Within DFT-PBEsol, the (001) surface plane of Ni$_3$V$_2$ [Cmcm] (6.1-Å-thick slab) is found to have a surface energy per unit area of 2.56 J m⁻².
molybdenum monoarsenide [P3m1] was studied in DFT (LDA), where its near-Fermi-level density of states (DOS, window half-width ≈ 0.4 eV) equals 0.493 states/eV per atom.